When Y2InBi3 (space group P-3m1) is calculated with r2SCAN meta-GGA, the ρ is 8.05 g/cm³, the decomposition energy ΔEd (compound minus competing phases) is 176 meV atom⁻¹, the cohesive energy per atom is 3.52 eV atom⁻¹ and the total DOS at the Fermi energy is 0.43 per eV per atom.
We ran r2SCAN+rVV10 on Li2In4AlAs3Se4 (space group C2) and found that its ρ is 4.77 g/cm³, its decomposition energy ΔEd (compound minus competing phases) is 23 meV atom⁻¹ and its cohesive energy per atom is 3.47 eV atom⁻¹.
We ran r2SCAN+rVV10 on Mg3H4O (space group P3m1, no. 156) and found that its ρ is 1.83 g/cm³, its decomposition energy ΔEd (compound minus competing phases) is 66 meV atom⁻¹ and its cohesive energy per atom is 3.10 eV atom⁻¹.
When Zr3AlC2 MAX phase is calculated with r2SCAN meta-GGA, the ρ is 5.61 g/cm³, the decomposition energy ΔEd (compound minus competing phases) is 18 meV atom⁻¹, the cohesive energy per atom is 6.84 eV atom⁻¹ and the total DOS at the Fermi energy is 0.26 per eV per atom. When it is measured, the density is 5.77 g/cm³ (theoretical density from lattice parameters).